Simulation summary

hydroxylated α-Al2O3(0001), with 15.3 bridging OH per nm², C atom (bonded to H, 2 C and La; one of 15 alike) of intact adsorbed LaCp3, coverage 0.73 per nm²
functional: HSE06 ΔSCF on r2SCAN+rVV10 geometries
remark: its lab check passed, but had no case like this; less sure, as electrons probably drifted into a level that the hole pulls down
core-level C 1s binding energy (from the vacuum level of the adsorbate-free surface, calibrated to one measured line): 288.23 eV

bare β-Si3N4(0001), C atom (bonded to 3 H and N; one of 6 alike) of intact adsorbed HfCp(NMe2)3, coverage 0.67 per nm²
functional: HSE06 ΔSCF on r2SCAN+rVV10 geometries
remark: its lab check passed, but had no case like this; the surface is metastable, as it has a lower form; partly dissociated, with a bond stretched by over 18%; at best metastable, as a reacted form is lower
core-level C 1s binding energy (from the vacuum level of the adsorbate-free surface, calibrated to one measured line): 291.16 eV